DFT results

At the HISS level, the cubic SnPtGe (110) surface [F4̄3m] (4.4 Å thick) shows an average DOS within approximately ±0.2 eV of the Fermi level of 0.315 states/eV per atom.
According to HSE06, a substitutional scandium impurity at the calcium site (Sc_{Ca}) in orthorhombic perovskite CaVO₃ (1 in every 8 substituted) has an average DOS within approximately ±0.4 eV of the Fermi level of 0.025 states/eV per atom, a spin polarization ratio near the Fermi energy of 99.22 % and a largest atomic spin magnetic moment of 1.170 μ_B.
At the MACE-MPA-0 (machine-learned potential) level, a substitutional iodine impurity at the sulfur site (I_{S}) in rhombohedral CuHfNS [R3̄m] (1 in every 8 substituted) shows an energy of substitution of 1.33 eV.
According to r2SCAN, a substitutional ruthenium impurity at the tin site (Ru_{Sn}) in tetragonal CZTS [I4̄2m] (1 in every 4 substituted) has a unit-cell parameter a of 5.373 angstrom, a c of 10.74 angstrom, an average distance from the dopant site to its 4 nearest neighbors of 2.258 angstrom and a relative change in mean atomic volume of -2.207 %.
According to rVV10, a sheet of Ge2ZrF8 [C2/m] (3 layers) has an electron affinity χ of 2.84 eV.
According to HSE06, a neutral Pd vacancy (site 3 of 3) in Pt4Pd5In4 [P-1] (26-atom cell) has an average DOS within approximately ±0.4 eV of the Fermi level of 0.329 states/eV per atom.
According to r2SCAN+SOC, the cubic Ba₂P (001) surface [Fd3̄m] (13.1 Å thick) has a surface energy σ of 0.33 J m⁻².
According to HSE06, a neutral C interstitial in Ta6Mo5Co [Immm] (24-atom cell) has an average DOS within approximately ±0.4 eV of the Fermi level of 0.418 states/eV per atom.